[r2SCAN+U] monoclinic CrV₂O₆ (No. 7): elastic constant (C44) = 117 GPa, elastic constant (C55) = 118 GPa, elastic constant (C66) = 37.5 GPa, elastic constant (C15) = 1.1 GPa, elastic constant (C25) = 2.5 GPa, elastic constant (C35) = -4.8 GPa
[r²SCAN] SrNiRhAs2 (P4/nmm): elastic constant (C11) = 161 GPa, elastic constant (C12) = 81.0 GPa, elastic constant (C13) = 86.6 GPa, elastic constant (C33) = 171 GPa, elastic constant (C44) = 66.2 GPa, elastic constant (C66) = 48.5 GPa